PBEsol predicts that CaMgSi₂N₄ in I-4 has a GH of 79.66 GPa, a polycrystalline Young's modulus (Hill) of 202.1 GPa, a c11 of 344.3 GPa, a c12 of 73.08 GPa and a c13 of 124.5 GPa.

PBEsol predicts that Sr₆Ir₃ZnCd₂ in Cm has a bulk modulus of 24 GPa.

r2SCAN predicts that Rb₂BaPtO₄ in I-4m2 (in the unit cell of K₂BaPtO₄) has a D(E) averaged from about 0.2 eV below to about 0.2 eV above EF of 1.238 states/eV per atom.

HSE06 predicts that tetragonal PbTiO3 in P4mm (+3% shear strain between [110] and [001]) has a calculated electronic band gap of 3.21 eV.

HSE06 gives RhCu₂In in P4/mmm (uniaxial strain ε = +1.2% along [001]) a D(E) averaged from about 0.2 eV below to about 0.2 eV above EF of 0.184 states/eV per atom, an average electron speed at the Fermi level of 8.027 10⁵ m/s, an E_strain of 0.744 meV/atom and a uniaxial stress (tension positive) of 1.611 GPa.

MS-PBEl gives Zr₂N in P-3m1 an enthalpy of formation of -1.19 eV per atom.

AM05 predicts that VAg₄ in Fmmm (remark: doubtful: a missing or small moment may come from starting with too little spin, or none) has a D(E) averaged from about 0.4 eV below to about 0.4 eV above EF of 0.755 states/eV per atom.

PBEsol gives Ag₂InGaO₄ in Pmma a bulk modulus of 136 GPa.

HISS gives Cs₂ZnGeCl₆ in Fm-3m a frequency of the lowest Γ-point optical mode (negative values denote imaginary frequencies) of -70.85 cm⁻¹.

LDA gives Mg₃N₂ in P6₃/mmc (-0.75% (0001) biaxial strain) a frequency of the lowest Γ-point optical mode (negative values denote imaginary frequencies) of 139.1 cm⁻¹.

HSE12s gives VMo₃N₄ in P-3m1 a volume per atom of 9.4 Å^3/atom.

PET-OMAD-S (machine-learned potential) predicts that Y₃PdHg₂ in P-3m1 has a c44 of 25.37 GPa, a ν (Hill average) of 0.343, a speed of sound (longitudinal, polycrystalline) of 3.496 km s⁻¹, a vt (polycrystal) of 1.710 km s⁻¹ and a Debye temperature from elastic constants of 200.4 K.

HSE12s gives Zr₂Se in P-3m1 a calculated electronic band gap of 0.00 eV.

MS2 predicts that hexagonal VB₂ has a calculated electronic band gap of 0.00 eV. In experiments on it, the band gap is 0 eV (a metal, no gap).

r2SCAN gives Pb₄Te₄SeS in P2/m (remark: doubtful: it includes the strain energy of another functional's geometry) an enthalpy of formation of -0.28 eV per atom.

CAM-B3LYP gives SrGeSb₂O₈ in C2/m a calculated electronic band gap of 6.69 eV.

r2SCAN predicts that Nb₄V₂Mo₃ in P-3m1 has an electron-phonon resistivity at 300 K of 16.8 uOhm cm.

HSE06 predicts that CrSi₂ in P6₄22 has a calculated min. direct gap of 1.621 eV. When it is measured, the smallest direct gap is 0.67 eV (optical absorption).

r2SCAN+D3(BJ) predicts that As4Se3 in R-3m (-0.75% uniaxial strain along [1-100]) has a volume per atom of 22.8 Å^3/atom.

HSE06 gives CrGa4 in Im-3m (remark: doubtful) a D(E) averaged from about 0.4 eV below to about 0.4 eV above EF of 0.096 states/eV per atom.

sX-LDA predicts that ordered HgSe₀.₅Te₀.₅ in R3m has a calculated electronic band gap of 0.00 eV.

PET-OMat-S (machine-learned potential) predicts that V₃Mo₅ in P4/mmm (8 GPa) has a volume per atom of 14.3 Å^3/atom.

r2SCAN gives Nb3Te in Pm-3n a D(E) averaged from about 0.2 eV below to about 0.2 eV above EF of 0.523 states/eV per atom.

r2SCAN gives Ta₂WCo in Fm-3m (remark: without LO-TO splitting) a highest phonon wavenumber at q = 0 (without LO–TO splitting) of 208 cm⁻¹.

SevenNet-0 (machine-learned potential) gives CoPt₂Cu in P4/mmm a volume per atom of 13.8 Å^3/atom.

HISS predicts that SbRh₃ in Pm-3m (+1.2% (001) biaxial strain) (remark: without LO-TO splitting) has a highest phonon wavenumber at q = 0 (without LO–TO splitting) of 254 cm⁻¹.

LDA gives B19 TiPd in Pmma (+2.25% shear strain between [001] and [100]) a D(E) averaged from about 0.2 eV below to about 0.2 eV above EF of 1.192 states/eV per atom and an average electron speed at the Fermi level of 2.910 10⁵ m/s.

LDA gives RbMg₂BO₃Br₂ in R32 a volume per atom of 23.2 Å^3/atom.

HSE06 gives Zr₂ZnIn in Pmmm a D(E) averaged from about 0.2 eV below to about 0.2 eV above EF of 0.542 states/eV per atom, an average electron speed at the Fermi level of 4.456 10⁵ m/s, a GH of 46.39 GPa, a polycrystalline Young's modulus (Hill) of 120.8 GPa, a ν (Hill average) of 0.302 and a speed of sound (longitudinal, polycrystalline) of 4.686 km s⁻¹.

HSE06+D3(BJ) predicts that HfSnS₂Te₂ in P3m1 has a volume per atom of 25.6 Å^3/atom.

optPBE-vdW predicts that SnO₂ in Pbca (+1.5% (001) biaxial strain) has an E_strain of 3.691 meV/atom and a mean biaxial stress (tension positive) of 2.245 GPa.

MACE-MPA-0 (machine-learned potential) gives RbScGeCl₆ in P312 (remark: without LO-TO splitting) a highest phonon wavenumber at q = 0 (without LO–TO splitting) of 282 cm⁻¹.